Computed values

With PET-OMat-S (machine-learned potential), we obtain for CsCP in R3m, rhombohedral an elastic Debye temperature of 99.97 K. Calculations on orthorhombic CaF2 with DFT-PBEsol yield an elastic Debye temperature of 439.2 K. In the lab, CaF2 (fluorite, Fm-3m) shows a Debye temperature of 474 K (calorimetric). With DFT-PBEsol, we obtain for MgZn4SSe4 in R3m, rhombohedral an elastic Debye temperature of 272.6 K. Calculations on WCu5 in Cmmm with DFT-PBEsol yield an elastic Debye temperature of 326.8 K. Calculations on Ag3ZrF7 in Cm, monoclinic with DFT-PBEsol yield an elastic Debye temperature of 184.0 K. Calculations on Rh3NiGa2 in P-3m1, trigonal with DFT-PBEsol yield an elastic Debye temperature of 367.5 K. With DFT-r2SCAN, we obtain for HfPbO4 in Cmmm an elastic Debye temperature of 408.5 K. With SevenNet-0 (machine-learned potential), we obtain for In2AlGaSe4 in P1, triclinic an elastic Debye temperature of 135.9 K. Calculations on AgHg2Ga in R3m, rhombohedral with DFT-PBEsol yield an elastic Debye temperature of 127.0 K. With DFT-r2SCAN, we obtain for Ni2CuIn in P4/mmm, tetragonal an elastic Debye temperature of 384.8 K. Calculations on Ba2ZnCd3Al2Si2 in C2, monoclinic with PET-OMAD-S (machine-learned potential) yield an elastic Debye temperature of 294.8 K. With PET-OMAD-S (machine-learned potential), we obtain for AgAlSeTe in Cc, monoclinic an elastic Debye temperature of 200.4 K. With DFT-PBEsol, we obtain for Mg4SSeTe2 in P3m1, trigonal an elastic Debye temperature of 210.9 K. With PET-OMAD-S (machine-learned potential), we obtain for InGaAl3N5 in Imm2, orthorhombic an elastic Debye temperature of 634.0 K. Calculations on MgGeP2O8 in C2/m, monoclinic with DFT-PBEsol yield an elastic Debye temperature of 656.6 K. Calculations on RbLiCdS2 in I-4m2, tetragonal with DFT-PBEsol yield an elastic Debye temperature of 224.6 K.